DFT results

formula & symmetry & case & method & remark & result \\
\hline
trigonal Mo2CrRuN4 & #156 & - & r²SCAN+rVV10 & - & electronic density of states near the Fermi level (within about 0.2 eV) 0.604 states/eV per atom \\
tetragonal ScTi2Ru3 & #123 & (110)-oriented surface, film 8.7 angstroms in thickness & r²SCAN & doubtful & electronic density of states near the Fermi level (within about 0.2 eV) 0.724 states/eV per atom \\
PtCuAl & - & (110) film, about 8 Å thick, with Ni for the outermost Cu & OFR2 & doubtful & electronic density of states near the Fermi level (within about 0.2 eV) 0.613 states/eV per atom \\
rhombohedral Co3Ga4 & #166 & (0001)-oriented surface, film 6.4 angstroms in thickness & r²SCAN+rVV10 & - & electronic density of states near the Fermi level (within about 0.2 eV) 0.614 states/eV per atom \\
Ru5Pt & P-6m2 & (11-20) surface, 6.8 Å film & PBEsol & - & electronic density of states near the Fermi level (within about 0.2 eV) 1.351 states/eV per atom \\
tetragonal Ni6SnSe2 & #107 & (100)-oriented surface, film 3.6 angstroms in thickness & SOGGA & - & electronic density of states near the Fermi level (within about 0.2 eV) 1.213 states/eV per atom \\
body-centered tetragonal gallium & - & - & HSE06 & - & electronic density of states near the Fermi level (within about 0.2 eV) 0.317 states/eV per atom; average vF 19.46 10⁵ m/s \\
monoclinic Mn3Fe4 & #12 & - & PBEsol & - & electronic density of states near the Fermi level (within about 0.2 eV) 1.313 states/eV per atom; degree of spin polarisation around EF 46.97 %; largest atomic spin magnetic moment 2.084 μ_B \\